First-principles data

With HSE, we obtain for the (Mg_Hf–Ta_Hf) defect complex in monoclinic HfO2 (space group P2_1/c) (most stable geometry for each charge state) (remark: the supercell may bias an open shell's anisotropy; not checked against measurements) a change in formation energy per unit tensile biaxial strain in the (001) plane for charge state -2 with the Fermi level at the valence band maximum of -21 meV/% and a dE^f/dε under [100] uniaxial tension, charge state -2, E_F = E_V of -77 meV/%.